Computed values

transition-state theory on HSE06-D3(BJ)//r2SCAN+rVV10 run on non-crystalline SiO₂ with 4.1 surface OH groups per square nanometer, reaction [CH3O3S]* + Ru(EtCp)2 → EtCp* + [CH3O3S]Ru(EtCp) (Ru(EtCp)2 = bis(ethylcyclopentadienyl)ruthenium) at a full inhibitor layer of methanesulfonic acid (bound by MeSO3H + OH* → CH3SO3* + H2O; 3.4 per nm²), 1.45 nm² periodic slab, gas held at 10 Pa (remark: not checked against measurements; from a constrained structure, not a true saddle; one patch of a glass that a learned potential made; the constraint may raise the top; the slab has a lower form; with estimated vibrations) finished: log10 of the rate constant from the adsorbed state in s⁻¹ at 250 °C = -27.3
transition-state theory on rev-vdW-DF2//r2SCAN+rVV10 run on amorphous Si₃N₄ film surface with NH₂ and NH site densities of 4.3 and 4.3 nm⁻², respectively, reaction [C5HF6O2]* + Hf(NMe2)4 → NMe2* + [C5HF6O2]Hf(NMe2)3 (Hf(NMe2)4 = tetrakis(dimethylamido)hafnium) at a full inhibitor layer of hexafluoroacetylacetone (enol) (bound by Hhfac + NH2* → C5HO2F6* + NH3; 1.7 per nm²), 1.16 nm² periodic slab, gas held at 10 Pa (remark: not checked against measurements; its edge-sharing tetrahedra may be unusually reactive; one patch of a glass that a learned potential made; the slab has a lower form; with estimated vibrations) finished: log10 of the rate constant from the adsorbed state in s⁻¹ at 250 °C = -12.0
transition-state theory on ωB97M-V//r2SCAN+rVV10 run on non-crystalline Al₂O₃ with 7.2 surface OH groups per square nanometer, reaction O-[C3H9Si]* + AlMe2(OiPr) → O-AlMe(OiPr)* + [C3H9Si]Me (AlMe2(OiPr) = isopropoxodimethylaluminium) at a full inhibitor layer of (dimethylamino)trimethylsilane (bound by SiMe3(NMe2) + H* → SiC3H9* + C2H7N; 2.7 per nm²), less one molecule per cell,, 1.11 nm² periodic slab, gas held at 10 Pa (remark: not checked against measurements; a higher saddle may lie on the way; one patch of a glass that a learned potential made; the slab has a lower form; with estimated vibrations) finished: log10 of the rate constant from the adsorbed state in s⁻¹ at 250 °C = -6.4
transition-state theory on optB88-vdW//r2SCAN+rVV10 run on non-crystalline HfO₂ with 6.7 surface OH groups per square nanometer, reaction O-H* + Hf(NMe2)4 → O-Hf(NMe2)3* + HNMe2 (Hf(NMe2)4 = tetrakis(dimethylamido)hafnium) at a full inhibitor layer of hexanethiol (bound by HexSH + OH* → C6H13S* + H2O; 4.2 per nm²), less one molecule per cell,, 1.19 nm² periodic slab, gas held at 10 Pa (remark: not checked against measurements; an unconfirmed saddle; one patch of a glass that a learned potential made; with estimated vibrations) finished: log10 of the rate constant from the adsorbed state in s⁻¹ at 250 °C = -1.2